First-principles data

Within rev-vdW-DF2, monoclinic BaSrAs₄F₁₆ in C2/m (remark: doubtful: the cell and its end members may not have kept one structure) is found to have a mixing enthalpy with respect to C2/m BaAs₂F₈ and C2/m SrAs₂F₈ of 4.846 meV/atom.